Simulation summary

| Formula | Space group | Case | Functional | Remark | Result |
|---|---|---|---|---|---|
| quartz (SiO2) | P3221, No. 154 | silicon-site phosphorus neighboring the fluorine interstitial, charge +1, C1 symmetry, local vibrational mode: the only one, mainly a stretch of O-P | RPBE at r²SCAN's lattice | its lab check passed, but had no case like this; may lie within the host's longitudinal optical band | harmonic frequency 1205 1/cm |
| single gas-phase pair of neutral C and Br atoms | - | ΔE = E_pair − ΣE_atom, lowest electronic state identified | scalar-relativistic PBE0 | not checked against measurements | interaction energy ΔE_int at 0.125 Å 9934.7 eV; interaction energy ΔE_int at 0.15 Å 7156.9 eV; interaction energy ΔE_int at 0.2 Å 4098.9 eV; interaction energy ΔE_int at 0.25 Å 2612.2 eV; interaction energy ΔE_int at 0.3 Å 1790.0 eV; interaction energy ΔE_int at 0.35 Å 1244.4 eV |
| gaseous ScCl(NCO) | - | name: chloro(isocyanato)scandium | ωB97M-V//ωB97X-D3(BJ) | not checked against measurements | first adiabatic ionization energy 6.90 eV |
| amorphous InGaZnO4 of low density (5.53 g/cm³) | - | H that isn't a hydroxyl's at an O vacancy holding one H (charge 0; with one electron trapped on metals) | LAK on r²SCAN geometries | not checked against measurements; a learned potential made the glass; such forms are almost never the stable ones; some sites may ionize in a larger cell | isotropic ¹H hyperfine coupling (mean over the 3 sites where it's bonded to 1 In and 1 Zn) 89 MHz |
| amorphous In-Ga-Zn oxide (In:Ga:Zn = 1:1:2) | - | O atom (bonded to 1 In, 1 Ga and 2 Zn; 3.46 Å from the defect) at an O vacancy holding one H (charge +1; as H on metal; the missing O was bonded to 3 In and 1 Zn; nearest metals Zn at 1.9 Å, In at 2.2 Å, In at 2.3 Å, In at 2.7 Å and Zn at 3.6 Å) | r2SCAN meta-GGA | such values missed their lab check; a learned potential made the glass; includes a lasting rearrangement of the glass | C_Q(¹⁷O) -1.77 MHz; electric-field-gradient (EFG) asymmetry η 0.62 |
| initially bare Si(100), with buckled dimers (p(2×2)), after adsorbing 5.1 Cl per nm² | - | reaction HCl(g) → Cl(surface) + 1/2 H2(g), 1.18 nm² cell | HSE06//r²SCAN+rVV10 | r2SCAN+rVV10 missed its lab check on metals | mean differential reaction energy over the range from zero to this coverage -1.69 eV |
| wurtzite GaN with Hf on 18.8% of the cation sites and compensating vacancies on 6.25% of the cation sites | - | stress-free, one quasi-random Ga36Hf9N48 cell | DFT-LDA | not checked against measurements | unit-cell dimension a 3.237 angstrom; c 5.112 angstrom |
| adsorbed SiN on Al/Rh-terminated RhAl(110) | - | - | rev-vdW-DF2 | - | shortest N-Al distance (adsorbate N, surface Al) 1.96 angstrom; shortest N-Rh distance (adsorbate N, surface Rh) 2.25 angstrom; shortest Si-Rh distance (adsorbate Si, surface Rh) 2.42 angstrom; shortest Si-Al distance (adsorbate Si, surface Al) 2.67 angstrom; d_N–Si of the adsorbed species 1.75 angstrom |
| OH adsorbed on TiN(111), with a full layer of O in the places of the next N | - | coverage 1.08 per nm², intact | vdW-DF2 | an idealized termination; a bond of the surface opens | shortest adsorbate–surface O–Ti distance 1.82 angstrom |
| CO(ads) on CoSi2(110), mixed Co–Si termination | - | lateral cell area: 1.21 nm² | optB88-vdW//rev-vdW-DF2 | not checked against measurements; the surface itself rearranges; a forced packing, past saturation | coverage-averaged adsorption energy at 13.2/nm², per adsorbate, negative when stable -0.74 eV |
| CH2C(C)OH/Ir(211) adsorption system | - | - | rev-vdW-DF2 | - | shortest C-Ir distance (adsorbate C, surface Ir) 1.98 angstrom; shortest H-Ir distance (adsorbate H, surface Ir) 1.87 angstrom; maximum C–C bond distance in the adsorbate 1.45 angstrom; r_max(C–H), adsorbate-internal bonds 1.19 angstrom; d_C–O of the adsorbed species 1.33 angstrom; d_O–H of the adsorbed species 0.99 angstrom |
| layered hexagonal (held flat) Al0.75Sc0.25N with Ga on 16.7% of the cation sites | - | clamped to the wurtzite phase's (0001) plane at -3% biaxial strain, one quasi-random Al28Sc12Ga8N48 cell | DFT-LDA | the same calculation in HSE06 missed its lab check | calculated band-gap energy (counting any defect levels) 2.00 eV |
| gaseous RuF(CO)3 | - | name: tricarbonylfluororuthenium | ωB97X-D3(BJ) | - | minimum Hirshfeld spin population on a single CO ligand -0.01; maximum Hirshfeld spin population on a single CO ligand 0.01 |
| porous organosilicate glass (SiCOH) with two methyl groups to three Si (modelled as Si27C18O45H54) | - | reaction Si-O + H2 → Si-H + H-O of one molecule with one Si-O bond, at one 1.62 Å bond picked as typical, with the attacked Si bonded to 3 O and 1 C, and the leaving O to 2 Si at an angle of 139° to the bond | transition-state theory on r²SCAN+rVV10 | not checked against measurements; the glass is a bond-switching model; no tunnelling or back reaction | log₁₀(k_0/s⁻¹) at 25 °C, with the zero-point term absorbed into the prefactor k_0 8.9; log10 of the reaction rate constant k in s⁻¹ at 400 °C, starting from the molecular precursor state beside the bond -12.2; decadic logarithm of the rate in s⁻¹, normalised per bond, with the dissolved molecules in equilibrium with 1 bar of gas at 400 °C -14.7; log₁₀(k_0/s⁻¹) at 400 °C, with the zero-point term absorbed into the prefactor k_0 9.0; log10 of the reaction rate constant k in s⁻¹ at 900 °C, starting from the molecular precursor state beside the bond -3.3; decadic logarithm of the rate in s⁻¹, normalised per bond, with the dissolved molecules in equilibrium with 1 bar of gas at 900 °C -5.6 |
| gas-phase reaction Mo(CO)5 + B(OH)(OSiH3)2 → MoH(OB(OSiH3)2)(CO)5 | - | second reactant: a molecular model of boron's hydroxyl; surface modeled: silica | PW6B95-D3(BJ)//ωB97X-D3(BJ) | not checked against measurements | activation enthalpy ΔH‡ at 298 K for the singlet pathway from isolated reactants 86.8 kJ/mol |
| ZnS (zinc sulfide) | F-43m, No. 216 | Frank partial at the edge of a vacancy-type faulted loop, b = 1/3⟨111⟩, line direction ⟨110⟩, stacking fault on (111), lowest-energy core structure found, dislocation dipole array with core separation 19 Å | HSE06 on r²SCAN geometries | this method missed its lab check | topmost filled level over both cores, measured from the top of the bulk valence band, at a bulk gap of 3.38 eV 0.96 eV; LUMO energy above the bulk valence-band edge, both cores considered, with a bulk bandgap of 3.38 eV 3.12 eV |